Calculated properties

- Rh(NO3)3 in R-3c, wavelength: 589: HSE06 with independent particles, at 589 nm refractive index at 589 nm, if that lies below the direct gap, on HSE06's bands 1.72, birefringence at 589 nm, if that lies below the direct gap, on HSE06's bands 0.252
- MgNi3Pd4 in P4/mmm, (114)-oriented surface: DFT-r2SCAN surface energy 1.5 J/m²
- YNi2C2 in Pm: DFT-r2SCAN calculated band gap 0.0 eV
- Al2W3N6 in P6322: DFT-r2SCAN net magnetic moment 0.0 μB per atom
- K3CaY3Te7 in R3m: r2SCAN+rVV10 bulk modulus 32 GPa
- ScAlO3 in R3c: AFQMC on cohesion (with the RPA's size correction) cohesive energy by AFQMC 6.71 eV per atom, share of the cohesive energy that comes from correlation 30 %
- SnC in R-3: r2SCAN+rVV10 net magnetic moment 0.0 μB per atom
- Be2As2O7 in Cmmm: DFT-PBEsol shear modulus 104 GPa, Young's modulus 260 GPa